With RPBE, we obtain for diffusive transport of titanium in the bulk of molybdenum (remark: the same calculation in r2SCAN missed its lab check) a Q (formation + migration) of 4.09 eV. Calculations on O migration along the Σ9 (114)[1-10] symmetrical tilt grain boundary in fcc Au with RPBE (remark: the same calculation in r2SCAN missed its lab check) yield a diffusion activation energy along [1-10], including any defect formation of 0.24 eV, a diffusion activation energy along [22-1], including any defect formation of 0.69 eV, a minimum activation energy over directions, referenced to bulk diffusion of -0.32 eV and an activation energy of the triple product sδD_gb minus that of bulk diffusion (easiest direction) of -0.67 eV.